{"formula": "the aqueous oxidation of the Si-Si bond of Si(SiH3)(OH)2-SiH3 (a cluster model of silicon) by H2O2", "case": "no further explicit waters, etchant at 1 mol/L, one-step oxidation", "xc": "ωB97M-V/SMD//B3LYP-D4", "remark": "this method missed its lab check; probably too high, as this functional overestimates saddles with a long O-O bond", "electronic energy of the transition state relative to the separated reactants (2 Si-O bonds form, Si-Si breaks, O-O breaks and H transfer) [kJ/mol]": 91.8}
{"formula": "amorphous InGaZnO4 with 6.9 OH per nm²", "case": "band of the C-C stretch of CH3 bonded to C (mixed with the rock of CH3 bonded to C; the lower in wavenumber of 2 such; 2 modes per cell) at the reacting site after the step O-H* + Si(OEt)4 → O-Si(OEt)3* + EtOH, 1.2 nm² cell", "xc": "PBEsol", "remark": "one small patch, and a learned potential made the glass; the product may have lower forms", "average length of the stretching bonds [Å]": 1.511}
{"formula": "the reaction N2H4* → NH2NH* + H* on Ir(111) precovered with 2.5 Me-amd per nm²", "case": "1.61 nm² cell, Me-amd: N,N'-dimethylacetamidinate", "xc": "RPBE//rev-vdW-DF2", "remark": "not checked against measurements", "reaction energy with each species adsorbed separately [eV]": 0.05}
{"formula": "C-type Y2O3", "case": "complex formed by Hf replacing Y and Ca replacing Y (HfY–CaY), charge +1, spin 1/2, on the Y site with 6 O at a mean 2.28 Å and the Y site with 6 O at a mean 2.28 Å, about C1 symmetry, nucleus: O with 4 Y at 2.22 to 2.37 Å, 2.99 Å from the atom with the most spin", "xc": "HSE06", "isotropic ¹⁷O HFCC [MHz]": -6.71, "electron–nuclear dipolar coupling constant T for ¹⁷O (A∥ = A_iso + 2T) [MHz]": -7.15, "nuclear quadrupole coupling constant of ¹⁷O [MHz]": 1.03, "η": 0.46, "N↑ − N↓ in the atom's Voronoi cell [electrons]": 0.040, "PAW-sphere s spin population of the atom [electrons]": 0.001}
{"formula": "AlN", "case": "complex formed by the H interstitial and Ca replacing Al (H_i–Ca_Al), charge -1, spin 1/2, about Cs symmetry, nucleus: Ca with 4 N at 2.19 to 2.24 Å and 1 H at 2.27 Å, part of the defect, 2.27 Å from the atom with the most spin", "xc": "PBEsol on HSE06 geometries", "remark": "this charge is never the stable one; the isotropic part lacks core polarization", "isotropic ⁴³Ca hyperfine coupling a [MHz]": 0.27, "anisotropic ⁴³Ca hyperfine constant b (A∥ = a + 2b) [MHz]": 0.06}
{"formula": "Ru_2 on hydroxylated monoclinic HfO2(-111), terminal OH density 2.3 nm⁻², bridging OH density 2.3 nm⁻²", "case": "lowest form found, unreacted with the surface", "xc": "rev-vdW-DF2", "remark": "the same calculation in r2SCAN+rVV10 missed its lab check; the intact adatom is only metastable; rests on an intact structure that is metastable against reacting with the surface", "average adatom–adatom binding energy per atom of the cluster, isolated-adatom reference (positive = attractive) [eV]": 0.64, "energy cost of splitting off one atom as an isolated adatom [eV]": 1.28}
{"formula": "gaseous Sn(nBu)Cl3", "case": "name: butyltrichlorotin", "xc": "G0W0@ωB97X-D3(BJ)//ωB97X-D3(BJ)", "remark": "not checked against measurements", "vertical ionization energy from occupied level 8 (counted from the HOMO, degenerate levels as one) [eV]": 13.5, "vertical ionization energy from occupied level 9 (counted from the HOMO, degenerate levels as one) [eV]": 13.8, "vertical ionization energy from occupied level 10 (counted from the HOMO, degenerate levels as one) [eV]": 14.7, "vertical ionization energy from occupied level 11 (counted from the HOMO, degenerate levels as one) [eV]": 15.5, "vertical ionization energy from occupied level 12 (counted from the HOMO, degenerate levels as one) [eV]": 16.4, "vertical ionization energy from occupied level 13 (counted from the HOMO, degenerate levels as one) [eV]": 17.0}
{"formula": "single Zr atom adsorbed at a close-packed step of W(110)", "xc": "transition-state theory on PBEsol with r²SCAN+rVV10's prefactor", "remark": "the same calculation in r2SCAN+rVV10 missed its lab check on barriers", "hopping rate per path along the step edge, at its foot, at 25 °C [s⁻¹]": 240, "hopping rate per path along the step edge, at its foot, at 100 °C [s⁻¹]": 25000, "hopping rate per path along the step edge, at its foot, at 250 °C [s⁻¹]": 4.8e+06, "hopping rate per path along the step edge, at its foot, at 400 °C [s⁻¹]": 9e+07}